Simulation summary

Formula  Case  Functional  Remark  In contribution to the conduction band minimum [%]  CB edge exchange splitting (minority spin minus majority spin) [eV]
hexagonal SiC (4H, P6₃mc) containing 3.8×10²⁰ In atoms/cm³ in place of 0.781% of the C atoms  dopants: neutral and periodic, site: hexagonal, neighbors: 4 Si, lattice: undoped r2SCAN, site symmetry: 3m, SOC: off  TASK on r²SCAN geometries  not checked against measurements; another form is close in energy, and other methods may prefer it  2.1  0.008